DFT results

Na₇EuBe₈SiO₄(AsO₄)₇ (I4̄), (100) slab by r2SCAN (remark: perhaps lowered by a distortion) -> surface energy per unit area 0.93 J/m²
Al₃VO₆ (R3), (011̄2) slab by r2SCAN -> surface energy per unit area 1.67 J/m²
Sc3Mn4Fe14In4Sn14 (Amm2) by r2SCAN -> rigidity modulus 62 GPa, Young's modulus (Y) 154 GPa
FrPrF₄ (Pnma) by r2SCAN+rVV10 (remark: 4f moments left out) -> net magnetization 0.00 μB/atom